When an Al-for-W substitution in 2H-WSe₂ is calculated with HSE06 (remark: not checked against measurements), the zero phonon line (electron capture at charge 0) is 0.98 eV, the relaxation energy (electron capture at charge 0) is 0.05 eV, the emission peak if radiative (electron capture at charge 0) is 0.93 eV and the emission width at 300 K (electron capture at charge 0) is 0.12 eV.
When the C–La pair (neutral atoms, isolated) (lowest-energy electronic solution found, interaction potential in units of the bare nucleus–nucleus Coulomb energy) is calculated with scalar-relativistic r2SCAN (remark: not checked against measurements), the screening function (0.45 Å apart) is 0.0851, the screening function (0.5 Å apart) is 0.0698, the screening function (0.6 Å apart) is 0.0476 and the screening function (0.7 Å apart) is 0.0335.
We ran B2GP-PLYP-D3(BJ)//ωB97X-D3(BJ) on the gas-phase ion-pair formation e⁻ + SiF3(OiPr) → SiF3⁻ + OiPr⁺ (rearranged) + e⁻ (remark: not checked against measurements) and found that its thermochemical threshold energy at 0 K is 8.76 eV.
We ran r2SCAN+rVV10 on AlN (wurtzite), La content 33.3% of cation sites ((0001) epitaxial film, +1% biaxial strain, alloy modeled by one Al₃₂La₁₆N₄₈ SQS) (remark: this method missed its lab check) and found that its electromechanical coupling kt² is 4.0 %.